Cd2Zn3Hg3S6Se2 in P1 / PBE0 (remark: doubtful: it includes the strain energy of another functional's geometry) / enthalpy of mixing ΔH_mix from the Cm end members CdZn3S3Se and CdHg3S3Se 1.513 meV per atom
Cd2ZnHg5S6Se2 in P1 / r2SCAN (remark: doubtful: it includes the strain energy of another functional's geometry) / enthalpy of mixing ΔH_mix from the Cm end members CdZn3S3Se and CdHg3S3Se 6.154 meV per atom